Calculated properties

When Co1 Sb1 Y1 [Pnma] is calculated with r2SCAN, the density of states at the Fermi energy including spin-orbit interaction is 0.11 per eV per atom.
When BaPt3Au2 [P6/mmm] is calculated with r2SCAN, the density of states at the Fermi energy including spin-orbit interaction is 0.63 per eV per atom.
When Ir2 Te2 Zr7 [Imm2] is calculated with r2SCAN, the density of states at the Fermi energy including spin-orbit interaction is 0.89 per eV per atom.
We ran r2SCAN on Ba2Au4InGe3 [P-4m2] and found that its density of states at the Fermi energy including spin-orbit interaction is 0.42 per eV per atom.
When YbH2 [P63/mmc] is calculated with r2SCAN, the density of states at the Fermi energy including spin-orbit interaction is 0.26 per eV per atom.
We ran r2SCAN on Ba2 Pd2 Pt1 [Immm] and found that its density of states at the Fermi energy including spin-orbit interaction is 0.21 per eV per atom.
When Ni1 Sb2 Tb1 [P4/nmm] is calculated with r2SCAN, the density of states at the Fermi energy including spin-orbit interaction is 0.55 per eV per atom.
When Am1 Ba1 Cu1 Se3 [Cmcm] is calculated with r2SCAN+rVV10, the density of states at the Fermi energy including spin-orbit interaction is 0.66 per eV per atom.
When Al1 Ca1 Mg1 Pt2 [I4̄m2] is calculated with r2SCAN, the density of states at the Fermi energy including spin-orbit interaction is 0.36 per eV per atom and the cohesive energy E_c including the spin-orbit interaction is 4.48 eV atom⁻¹.
We ran r2SCAN on As3 C1 Sc8 Te4 [R3̄m] and found that its density of states at the Fermi energy including spin-orbit interaction is 0.45 per eV per atom.
We ran r2SCAN on Ba1 Cu1 S4 Te2 [I4̄2m] and found that its density of states at the Fermi energy including spin-orbit interaction is 0.39 per eV per atom.
We ran r2SCAN on Co1 Ni2 Pt1 [Cm] and found that its density of states at the Fermi energy including spin-orbit interaction is 0.99 per eV per atom and its cohesive energy E_c including the spin-orbit interaction is 4.77 eV atom⁻¹.
We ran r2SCAN on Pt12Ga3Sn [P4/mmm] and found that its density of states at the Fermi energy including spin-orbit interaction is 0.47 per eV per atom.
We ran r2SCAN on Fe1 Hf4 N2 [Cmcm] and found that its density of states at the Fermi energy including spin-orbit interaction is 0.38 per eV per atom and its cohesive energy E_c including the spin-orbit interaction is 6.65 eV atom⁻¹.
When Y2MgPt2 [Immm] is calculated with r2SCAN, the density of states at the Fermi energy including spin-orbit interaction is 0.63 per eV per atom and the cohesive energy E_c including the spin-orbit interaction is 5.11 eV atom⁻¹.
When Hf2 Ni9 Sc1 [R3̄m] is calculated with r2SCAN, the density of states at the Fermi energy including spin-orbit interaction is 0.82 per eV per atom and the cohesive energy E_c including the spin-orbit interaction is 5.17 eV atom⁻¹.
We ran r2SCAN on Mn2 Pd8 Te1 [Immm] and found that its density of states at the Fermi energy including spin-orbit interaction is 0.36 per eV per atom.
We ran r2SCAN on Cr1 Hf5 Ru4 [Pmma] and found that its density of states at the Fermi energy including spin-orbit interaction is 0.27 per eV per atom and its cohesive energy E_c including the spin-orbit interaction is 6.47 eV atom⁻¹.
We ran r2SCAN on Ga1 Mg1 Pt1 Sc1 [F4̄3m] and found that its density of states at the Fermi energy including spin-orbit interaction is 0.45 per eV per atom.
When La8 Sb1 Si5 [I4̄] is calculated with r2SCAN, the density of states at the Fermi energy including spin-orbit interaction is 0.71 per eV per atom.
We ran r2SCAN on Au1 In2 Pd1 [P3̄m1] and found that its density of states at the Fermi energy including spin-orbit interaction is 0.40 per eV per atom.
We ran r2SCAN on Co1 Hf2 Ni6 [C2/m] and found that its density of states at the Fermi energy including spin-orbit interaction is 0.79 per eV per atom and its cohesive energy E_c including the spin-orbit interaction is 5.28 eV atom⁻¹.
We ran r2SCAN on Au1 Ga2 Li2 Mg2 Pd1 [P4̄m2] and found that its density of states at the Fermi energy including spin-orbit interaction is 0.27 per eV per atom.
When Co1 Ir1 O8 Sc2 [Cmmm] is calculated with r2SCAN+U, the density of states at the Fermi energy including spin-orbit interaction is 0.32 per eV per atom.